Calculated properties

- fluorite-type CoSi2: PET-OMAD-S (machine-learned potential) (remark: without LO-TO splitting) top zone-centre optical mode 339 1/cm
- HfSSe, two-dimensional structure: DFT (PBEsol) (remark: without LO-TO splitting) top zone-centre optical mode 310 1/cm
- Ga2PAs [C2], on the lattice of In2PAs: PET-MAD-S 1.6 (machine-learned potential) (remark: without LO-TO splitting) top zone-centre optical mode 277 1/cm
- SnGe2O6 [C222]: rigid-ion Morse (force field) (remark: without LO-TO splitting) top zone-centre optical mode 1037 1/cm